compound & space group & theory & result \\
\hline
Cs3KV2Br9 & C2/m & HSE06 & theoretical E_gap 0.82 eV \\
CaRuIr2Ga4 & R-3m & r²SCAN & interband contribution to ε2 at 3 eV 13; interband contribution to ε2 at 5 eV 5.5 \\
Co(AsF3)2(AsF6)2 & P21/c & HSE06 & theoretical direct gap Eg^dir 5.30 eV \\
BaCu4Se3 & Cmcm & r²SCAN shifted to the HSE06 gap & refractive index na at 589 nm 3.66; refractive index along the b axis at 589 nm 3.35; refractive index along the c axis at 589 nm 3.37 \\
Cu2GeSe3 (copper germanium selenide) & P31m & r²SCAN & average Cu Bader charge 0.44 e; average Ge Bader charge 0.84 e; average Se Bader charge -0.57 e \\
Rb2Li2PuO6 & R-3m & r²SCAN & Li–O nearest-neighbor distance 1.85 Å; Pu–O nearest-neighbor distance 1.96 Å; Rb–O nearest-neighbor distance 3.02 Å \\
Eu3GaO6 & Cmc21 & r²SCAN & Ga–O nearest-neighbor distance 1.83 Å; Eu–O nearest-neighbor distance 2.23 Å \\
CsKNpO4 & I4mm & r²SCAN & Np–O nearest-neighbor distance 1.90 Å; K–O nearest-neighbor distance 2.87 Å; Cs–O nearest-neighbor distance 2.99 Å \\
FeCo2Ni9 & P4/mmm & r²SCAN & free-carrier plasma energy without interband screening 6.79 eV; smallest principal Drude plasma energy ħω_p 6.56 eV; lowest plasmon energy 11.50 eV; localized surface plasmon resonance quality factor −ε1/ε2 at 633 nm 0.47; absorptance averaged over the solar spectrum in the opaque limit 29 %; fraction of daylight transmitted by a 10-nm-thick film 17 % \\
MgNiRh2 & I-4m2 & r²SCAN & Drude plasma frequency 3.51 eV; rms electron group velocity at EF 2.66 ×10⁵ m/s; ρλ 12.2 ×10⁻¹⁶ Ω m²; min. plasma freq. 2.85 eV; plasma frequency along the direction where it is highest 3.80 eV; electrical resistivity times electron mean free path (ρ·λ) for transport along the best axis 10.5 ×10⁻¹⁶ Ω m² \\
NaLa2WO6 & P21/c & r²SCAN+U & volume per atom 13.7 Å³/atom \\
Mg4Mo2O9 & C2/c & r²SCAN+U & effective electron mass at 13° to the a direction 10 m0; electron effective mass along the b axis 14 m0; effective electron mass at 13° to the ab-plane normal 23 m0 \\